{"formula": "Br2Sr3Te2", "sg": "I2_13", "xc": "HSE06", "calculated band gap [eV]": 3.33}